Simulation summary

| formula | symmetry | method | GH [GPa] | VRH Young's modulus [GPa] | elastic stiffness coefficient c11 [GPa] | elastic stiffness coefficient c12 [GPa] | elastic stiffness coefficient c13 [GPa] | elastic stiffness coefficient c33 [GPa] |
|---|---|---|---|---|---|---|---|---|
| Rb2MgCrH6 | P-3m1 | SevenNet-l3i5 (machine-learned potential) | 10.93 | 25.57 | 25.55 | 5.48 | 0.92 | 54.91 |